Simulation summary

crystal & space group & case & method & remark & surface formation energy [J m⁻²] \\
\hline
(010)-oriented orthorhombic InAuLa surface & Pnma, no. 62 & 9.6 Å film & AM05 & doubtful: it includes the strain energy of another functional's geometry & 1.06 \\
Cu2Al & P-3m1 & (10-10) surface, 14.2 Å film & HSE & doubtful: it includes the strain energy of another functional's geometry & 1.72 \\
(11$\bar{2}$0)-oriented trigonal HgCdMg$_2$Se$_4$ surface & P3m1, no. 156 & 8.6 Å film & r²SCAN & - & 0.36 \\
(110)-oriented tetragonal TaTi$_2$Sb surface & P4/mmm, no. 123 & 7.3 Å film & GGA-PBEsol & - & 1.64 \\
LaIrRhSnP & P4/nmm & (100) surface, 4.1 Å film & vdW-DF2 & doubtful: it includes the strain energy of another functional's geometry & 0.62 \\
(001)-oriented orthorhombic PtMoTi$_3$ surface & Cmcm, no. 63 & 8.8 Å film & HSE & doubtful: it includes the strain energy of another functional's geometry & 2.34 \\
(010)-oriented monoclinic Cu$_7$Ni$_3$ surface & C2/m, no. 12 & 3.5 Å film & HSE & doubtful: it includes the strain energy of another functional's geometry & 1.68 \\
(110)-oriented cubic Ga$_2$MgCa surface & Fm$\bar{3}$m, no. 225 & 4.9 Å film & PET-OMAD-S (machine-learned potential) & - & 0.52 \\